{"compound": "α-cristobalite SiO2(101) terminated by 4.9 non-geminal single silanol groups per nm²", "system": "reaction O-Hf(C5H5)(NMe2)2* + NH3 → O-Hf(NH2)(NMe2)2* + CpH (co-reactant's ligand exchange; following O-H* + HfCp(NMe2)3 → O-Hf(C5H5)(NMe2)2* + HNMe2; the grafted Hf is bonded to one O of the surface), 1.63 nm² supercell", "method": "transition-state theory on HSE06-D3(BJ)//r²SCAN+rVV10", "remark": "r2SCAN+rVV10 missed its lab check on barriers; a barrierless path may exist; a higher saddle may lie on the way; the products lie above the transition state", "common logarithm of the rate constant in s⁻¹ for the adsorbed reactant to cross the barrier at 300 °C": 0.5, "common logarithm of the rate constant in s⁻¹ for the adsorbed reactant to cross the barrier at 400 °C": 2.4}